NbAl5 [P6_322, no. 182], +1.6% uniaxial strain parallel to [0001] by AM05 → strain-induced change in total energy 1.675 meV per atom, applied uniaxial stress (σ > 0 for tension) 2.506 GPa
4H-Si by CHGNet 0.3.0 (machine-learned potential) → G_VRH 44.04 GPa, modulus of elasticity (Hill average) 110.4 GPa, elastic stiffness coefficient c11 133.9 GPa, elastic stiffness coefficient c12 48.13 GPa, elastic stiffness coefficient c13 40.57 GPa, elastic stiffness coefficient c33 146.6 GPa; vs measured: Si (Fd-3m): shear modulus = 64.1 GPa; Si (diamond, Fd-3m): Young's modulus = 160 GPa
MnFe2Co [Cmmm, no. 65] by MEAM (force field) → V/N 11.7 Å3/atom
CdZnSnGeO6 [R3] by DFT-PBEsol → average electron effective mass 0.19 mₑ
Li6NiCl8 [Fm-3m, no. 225] by DFT (LDA) → formation energy from the elements -1.77 eV per atom
GeSi2N4 [Cc, no. 9], -2.25% (001) biaxial strain by mBJ → average electron effective mass 0.53 mₑ
TaTiO4 [Cmmm, no. 65] by DFT-PBEsol → density 7.297 g cm⁻³, average nearest-neighbor distance 1.997 Å, cell parameter a 6.618 Å, lattice constant b 6.747 Å, unit-cell edge length c 2.984 Å, average of the 6 shortest interatomic distances from the Ta site 2.012 Å
Sn3Nb3C4Ge2 [P3m1, no. 156] by r2SCAN+rVV10 → calculated bandgap energy 0.00 eV
Cd2AsCl [P3m1, no. 156] by PET-OMAD-S+D3(BJ) (machine-learned potential) → formation energy from the elements -0.26 eV per atom
MoN [P6_3/mmc, no. 194], (0001) plane strained biaxially by +2%, remaining dimensions unchanged by DFT (LDA) → average nearest-neighbor distance 2.159 Å, shortest bond length from Mo to its first coordination sphere 2.144 Å, distance from Mo to its farthest first-shell neighbor 2.203 Å
Cd5HgZn2Se8 [P3m1], -2% uniaxial strain along [0001] by DFT-PBE → mean strain normal to the load axis 0.633 %
ilmenite-type KSbO3 by DFT-PBEsol → G_VRH 34.16 GPa, modulus of elasticity (Hill average) 88.46 GPa, elastic stiffness coefficient c11 171.6 GPa, elastic stiffness coefficient c12 81.45 GPa, elastic stiffness coefficient c13 27.92 GPa
ordered NaLiTe0.5Se0.5 [R3m, no. 160] by DFT-PBEsol → V/N 24.7 Å3/atom
ordered Sn0.1Si0.4Ge0.5 [I-4, no. 82], uniaxial strain ∥ [100]: +2%, transverse dimensions constant by DFT-PBEsol (remark: doubtful) → average electron effective mass 0.27 mₑ
NaMgNdHg [F-43m, no. 216], +2% uniaxial strain parallel to [001] by DFT-PBEsol (remark: not the ground state) → density 6.220 g cm⁻³, average nearest-neighbor distance 3.240 Å, shortest bond length from Nd to its first coordination sphere 3.240 Å, distance from Nd to its farthest first-shell neighbor 3.240 Å, mean strain normal to the load axis -0.844 %
Ca2ZrTiO6 [Amm2] by SevenNet-l3i5+D3(BJ) (machine-learned potential) → lowest q = 0 optical phonon frequency ν_opt (minus sign if imaginary) -64.69 cm^-1